Simulation summary

We ran hybrid DFT (HSE06) on In substituting for Ti (site 2 of 2) in AgCrTiS4 in P2 (1 in 4) (remark: doubtful: the moment doesn't fit the electron count, so bands are partly filled on this k-mesh) and found that its computed largest E<sub>g</sub> near the Fermi energy is 1.179 eV, its computed E<sub>gap</sub> (HOMO-LUMO) is 0.000 eV, its total spin moment per cell is 11.75 μB and its largest local spin magnetic moment μ<sub>spin</sub> is 3.025 μB.
When monoclinic Cu<sub>3</sub>Ga<sub>3</sub>Se<sub>2</sub>Te<sub>4</sub> in Cc, No. 9 is calculated with hybrid DFT (HSE06), the computed largest E<sub>g</sub> near the Fermi energy is 1.083 eV and the computed E<sub>gap</sub> (HOMO-LUMO) is 1.083 eV.
We ran DD-RSH-CAM+SOC on a Si-on-Te substitution in kawazulite (Bi<sub>2</sub>Te<sub>2</sub>Se) (1 in 14) and found that its computed largest E<sub>g</sub> near the Fermi energy is 0.543 eV. When undoped Bi2Te2Se (R-3m) is measured, the band gap is 0.3 eV.
We ran hybrid DFT (HSE06) on a neutral Na self-interstitial in orthorhombic Na<sub>2</sub>CdBr<sub>4</sub> in Cmmm, No. 65 (28-atom cell) and found that its computed largest E<sub>g</sub> near the Fermi energy is 3.928 eV and its computed E<sub>gap</sub> (HOMO-LUMO) is 0.000 eV.
We ran WC on orthorhombic Rb<sub>2</sub>PdP<sub>2</sub> in Cmcm, No. 63 and found that its computed largest E<sub>g</sub> near the Fermi energy is 1.166 eV and its computed E<sub>gap</sub> (HOMO-LUMO) is 1.166 eV.
We ran DD-r²SCANH on Ge substituting for Ga in SrGa2B2O7 in R32 (12.5% Ge) and found that its computed largest E<sub>g</sub> near the Fermi energy is 4.528 eV, its computed E<sub>gap</sub> (HOMO-LUMO) is 3.053 eV, its total spin moment per cell is 1 μB and its largest local spin magnetic moment μ<sub>spin</sub> is 0.286 μB.
When a Cl-on-F substitution in α-AlF<sub>3</sub> in R-3c, No. 167 (1 in 24) is calculated with hybrid DFT (HSE06), the computed largest E<sub>g</sub> near the Fermi energy is 7.992 eV and the computed E<sub>gap</sub> (HOMO-LUMO) is 7.992 eV. In the lab, undoped AlF3 (R-3c) shows a band gap of 11.0 eV (approximate value).
When a neutral Ga self-interstitial in orthorhombic TlGaO<sub>2</sub> in Ima2, No. 46 (32-atom cell) is calculated with hybrid DFT (HSE06), the computed largest E<sub>g</sub> near the Fermi energy is 1.058 eV and the computed E<sub>gap</sub> (HOMO-LUMO) is 0.000 eV.
We ran mBJ on a neutral Tl-on-Ba antisite in hexagonal Ba<sub>2</sub>TlPCl<sub>2</sub> in P-6m2, No. 187 (24-atom cell) and found that its computed largest E<sub>g</sub> near the Fermi energy is 0.762 eV and its computed E<sub>gap</sub> (HOMO-LUMO) is 0.762 eV.
When a C-on-Se substitution in NaCl-type MgSe (1 in 27) is calculated with DFT (PBEsol), the computed largest E<sub>g</sub> near the Fermi energy is 1.442 eV and the computed E<sub>gap</sub> (HOMO-LUMO) is 0.000 eV. In the lab, undoped MgSe (zinc blende, F-43m) shows a band gap of 4.05 eV (300 K).
We ran DFT (PBEsol) on a Lu-on-Sr substitution (12-fold site) in tetragonal Sr<sub>5</sub>Bi<sub>2</sub>O<sub>2</sub> in P4/mmm, No. 123 (1 in 20) and found that its computed largest E<sub>g</sub> near the Fermi energy is 0.487 eV and its computed E<sub>gap</sub> (HOMO-LUMO) is 0.000 eV.
When a neutral In vacancy defect (site 1 of 2) in monoclinic Cu<sub>2</sub>In<sub>2</sub>SiS<sub>6</sub> in Cc, No. 9 (44-atom cell) is calculated with DFT (r2SCAN) (remark: doubtful: the moment doesn't fit the electron count, so bands are partly filled on this k-mesh), the computed largest E<sub>g</sub> near the Fermi energy is 0.765 eV and the computed E<sub>gap</sub> (HOMO-LUMO) is 0.000 eV.
We ran r²SCAN+rVV10 on monoclinic Li<sub>4</sub>Sr<sub>3</sub>Si<sub>2</sub>N<sub>6</sub> in C2/m, No. 12 and found that its computed largest E<sub>g</sub> near the Fermi energy is 2.477 eV and its computed E<sub>gap</sub> (HOMO-LUMO) is 2.477 eV.
We ran hybrid DFT (HSE06) on a Te-on-S substitution in monoclinic ordered AgAlS<sub>0.5</sub>Se<sub>1.5</sub> in C2, No. 5 (1 in 4) and found that its computed largest E<sub>g</sub> near the Fermi energy is 2.319 eV and its computed E<sub>gap</sub> (HOMO-LUMO) is 2.319 eV.
When a Cl-on-S substitution (next to 1 Ag, 1 Sc and 2 Sn) in orthorhombic ScAgSnS<sub>4</sub> in Imma, No. 74 (1 in 16) is calculated with hybrid DFT (HSE06), the computed largest E<sub>g</sub> near the Fermi energy is 0.855 eV and the computed E<sub>gap</sub> (HOMO-LUMO) is 0.000 eV.
When O substituting for F (site 3 of 3) in Ge2ZrF8 in C2/m (1 in 32) is calculated with hybrid DFT (HSE06) (remark: doubtful), the computed largest E<sub>g</sub> near the Fermi energy is 2.426 eV.
When a P-on-Se substitution (5-fold site) in monoclinic LaCuSe<sub>2</sub> in P2<sub>1</sub>/c, No. 14 (12.5% P) is calculated with hybrid DFT (HSE06), the computed largest E<sub>g</sub> near the Fermi energy is 1.331 eV and the computed E<sub>gap</sub> (HOMO-LUMO) is 0.000 eV.
When a neutral Se vacancy defect (site 1 of 2) in rhombohedral CsRhSe<sub>2</sub> in R3m, No. 160 (28-atom cell) is calculated with hybrid DFT (HSE06), the computed largest E<sub>g</sub> near the Fermi energy is 0.887 eV and the computed E<sub>gap</sub> (HOMO-LUMO) is 0.887 eV.
When a Ba-on-Sr substitution (8-fold site) in triclinic Sr<sub>2</sub>B<sub>2</sub>S<sub>5</sub> in P1, No. 1 (1 in 8) is calculated with hybrid DFT (HSE06), the computed largest E<sub>g</sub> near the Fermi energy is 3.680 eV and the computed E<sub>gap</sub> (HOMO-LUMO) is 3.680 eV.
When a neutral Pb vacancy defect (site 1 of 4) in triclinic Pb<sub>7</sub>SeTe<sub>6</sub> in P-1, No. 2 (28-atom cell) is calculated with hybrid DFT (HSE06), the computed largest E<sub>g</sub> near the Fermi energy is 1.246 eV and the computed E<sub>gap</sub> (HOMO-LUMO) is 0.000 eV.
We ran optB88-vdW on monoclinic ordered Hf<sub>0.75</sub>Zr<sub>0.25</sub>SSe in P2/m, No. 10 and found that its computed largest E<sub>g</sub> near the Fermi energy is 0.474 eV and its computed E<sub>gap</sub> (HOMO-LUMO) is 0.474 eV.
When a C-on-N substitution (next to 1 In, 3 Sc and 2 Y) in monoclinic YSc<sub>4</sub>InN<sub>6</sub> in Pm, No. 6 (1 in 12) is calculated with HSE12s, the computed largest E<sub>g</sub> near the Fermi energy is 1.150 eV and the computed E<sub>gap</sub> (HOMO-LUMO) is 0.000 eV.
When orthorhombic ordered Zr<sub>0.75</sub>Ti<sub>0.25</sub>O<sub>2</sub> in Fmm2, No. 42 is calculated with GW (G₀W₀@r²SCAN), the computed largest E<sub>g</sub> near the Fermi energy is 5.311 eV and the computed E<sub>gap</sub> (HOMO-LUMO) is 5.311 eV.
When LiTaRuSi in F-43m is calculated with hybrid DFT (HSE06), the computed largest E<sub>g</sub> near the Fermi energy is 1.131 eV and the computed E<sub>gap</sub> (HOMO-LUMO) is 1.131 eV.